formula, symmetry, system, theory, remark, result, observed
LaIrPtSn2, P4/nmm, -, DFT (r2SCAN), -, quadrupole coupling size (Ir) 18.6 MHz; highest NQR line (Ir) 9.32 MHz; field gradient Vzz (Pt) 5.03 ×10²¹ V/m²; field gradient's asymmetry (Pt) 0.00, -
IrTi4Sb2, I4/mcm, -, DFT (r2SCAN), -, field gradient Vzz (Ir) -15.9 ×10²¹ V/m²; field gradient's asymmetry (Ir) 0.00, -
FeP4, C2221, -, GW (G₀W₀@r2SCAN), -, computed least direct gap 1.47 eV; quasiparticle weight at valence top 0.71; quasiparticle weight at conduction bottom 0.74, "FeP4 (monoclinic, P21/c): band gap = 0.32 eV (300 K, thermal gap, twice the resistivity activation energy, resistivity vs temperature)"
AuPtSbO6, C2/c, -, DFT (r2SCAN), -, mean Bader charge (Pt) 1.68 e; mean Bader charge (Au) 1.31 e; mean Bader charge (Sb) 2.99 e; mean Bader charge (O) -1.00 e, -
CuZrGeAs, P4/nmm, -, r2SCAN + spin-orbit coupling, "The undoped crystal's own electrons and holes change the coefficient by 10 μV/K or more up to 10²¹ per cm³ at 300 K, up to 10²¹ at 600 K and up to 10²¹ at 900 K, and the second set's often at heavier doping and lower temperature too. Those values, of which some even have their sign reversed, hang on the overlap, and on giving electrons and holes the same relaxation time. r2SCAN can close a real gap", "undoped Seebeck coefficient (a, 300 K) -9 μV/K", -
cubic CdS (111)A/rhombohedral Sb2TeSe2 (0001) interface, -, -, r2SCAN+rVV10 with HSE06 band edges, this method missed its lab check, valence offset (film less substrate) -0.46 eV, -
vacancy-ordered double perovskite rubidium hexabromopalladate, -, -, HSE06 + spin-orbit coupling, -, undoped Seebeck coefficient with scattering by density of states (600 K) -989 μV/K; undoped Seebeck coefficient with scattering by density of states (900 K) -679 μV/K, -
AuLaSi, Immm, -, DFT (r2SCAN), -, field gradient Vzz (Au) 48.5 ×10²¹ V/m²; field gradient's asymmetry (Au) 0.06, -
AuHgRb2I6, C2/m, -, r2SCAN+rVV10, -, field gradient Vzz (Hg) -46.5 ×10²¹ V/m²; field gradient's asymmetry (Hg) 0.17, -
Ti6Nb3Au, P21/m, 197Au Mössbauer spectrum, DFT (r2SCAN), -, quadrupole splitting (Au) -1.35 mm/s; field gradient Vzz (Au) -12.6 ×10²¹ V/m²; field gradient's asymmetry (Au) 0.31, -
Sr2Zn2As3, C2/m, -, HSE06 + spin-orbit coupling, -, "undoped conductivity over relaxation time (best conducting, 300 K) 1.7e-05 ×10¹⁸ per Ω m s; undoped conductivity over relaxation time (second, 300 K) 1.1e-05 ×10¹⁸ per Ω m s", -
Ru3FeTa4, I4/mmm, -, DFT (r2SCAN), -, elastic constant (C66) 70.9 GPa, -
Ga2Ir2Co2TiHf, P-4m2, -, r2SCAN + spin-orbit coupling, -, "orbital moments (spins along c, Co) 0.038 μB; orbital moments (spins along c, Ir) 0.023 μB; orbital moments (spins along a, Co) 0.037 μB; orbital moments (spins along a, Ir) 0.007 μB", -
Co4FeTi3, P4/mmm, -, r2SCAN + spin-orbit coupling, -, magnetic anisotropy constant -0.51 MJ/m³; magnetic anisotropy energy -0.066 meV per magnetic atom, -
TaCrB3, Cmcm, -, r2SCAN + spin-orbit coupling, -, magnetic anisotropy constant 0.44 MJ/m³; magnetic anisotropy energy 0.12 meV per magnetic atom, -
Cs6Br5, C2/m, -, hybrid DFT (HSE06), -, computed least direct gap 0.80 eV, -
Ga3Au2Sr2, C2/m, 197Au Mössbauer spectrum, DFT (r2SCAN), -, quadrupole splitting (Au) 2.87 mm/s; field gradient Vzz (Au) 23.4 ×10²¹ V/m²; field gradient's asymmetry (Au) 1, -
In4AuNi, P4/mmm, -, DFT (r2SCAN), -, field gradient Vzz (Au) -3.19 ×10²¹ V/m²; field gradient's asymmetry (Au) 0.00; quadrupole coupling size (Au) 42.2 MHz; highest NQR line (Au) 21.1 MHz, -
cubic perovskite CsYbF3, Pm-3m, holes, HSE06 + spin-orbit coupling, "The holes are so heavy that they may hop rather than move in bands, which the calculation assumes", highest power factor over relaxation time (300 K) 5.5 ×10¹⁰ W/(m K² s); highest power factor over relaxation time (600 K) 3.7 ×10¹⁰ W/(m K² s); highest power factor over relaxation time (900 K) 2.6 ×10¹⁰ W/(m K² s), -
In6TeO12, R-3, "native In interstitial, in the growth that favours it most", r2SCAN with HSE06 band edges, further charges may be stable, formation energy with Fermi level in mid gap 0.95 eV, -
Zn2Rh4MnZr, P4/mmm, -, r2SCAN + spin-orbit coupling, -, magnetic anisotropy constant 0.70 MJ/m³; magnetic anisotropy energy 0.50 meV per magnetic atom, -
Zr4CaO9, C2/m, p-type carriers, r2SCAN + spin-orbit coupling, -, "highest power factor over relaxation time (with a coefficient of at least 100 microvolt per K, 300 K) 2.1 ×10¹⁰ W/(m K² s)", -
CoV5, Cmmm, -, DFT (r2SCAN), -, Young's modulus 190 GPa; universal anisotropy index 0.46, -
IrZr2Hf, I-42m, -, DFT (r2SCAN), -, quadrupole coupling size (Ir) 481 MHz; highest NQR line (Ir) 261 MHz, -
Al2CO, I-42d, -, DFT (r2SCAN), signs depend on the cell's orientation, ions' part of the Pockels coefficient (r41) -0.81 pm/V; ions' part of the Pockels coefficient (r63) -0.63 pm/V, -
"Si1−xGex (x = 0.5)/Si1−xSnx (x = 0.09375) heterojunction, coherently strained to (001)-oriented Ge", -, -, HSE06 + spin-orbit coupling, the electron barrier from the first layer into the second missed its lab check, electron barrier from the first layer into the second -0.215 eV; hole barrier from the first layer into the second 0.204 eV; computed second layer's gap 0.662 eV, -
Pd3Pt3Ge2, Pmmm, -, DFT (r2SCAN), -, field gradient's asymmetry (Ge) 0.78, -
AgS2O7, P-1, -, r2SCAN shifted to the HSE06 gap, -, direct absorption at 589 nm 40 per μm, -
rhombohedral Ni7Y2, -, -, r2SCAN + spin-orbit coupling, -, magnetic anisotropy constant -0.024 MJ/m³; magnetic anisotropy energy -0.0029 meV per magnetic atom, -
Zr2CuSi, P21/m, -, DFT (r2SCAN), -, plasma frequency 2.69 eV; rms Fermi velocity 2.98 ×10⁵ m/s; resistivity times mean free path 21.6 ×10⁻¹⁶ Ω m²; lowest plasma frequency 1.74 eV; highest plasma frequency 3.87 eV; resistivity times mean free path along best axis 11.1 ×10⁻¹⁶ Ω m², -
SrSO4 (strontium sulfate), P6422, at 600 K, DFT (r2SCAN), -, frequency below which heat is carried (90%) 145 cm-1, -
AuRb2I8, C2/m, -, r2SCAN+rVV10, -, field gradient Vzz (Au) 16.4 ×10²¹ V/m²; field gradient's asymmetry (Au) 0.08, -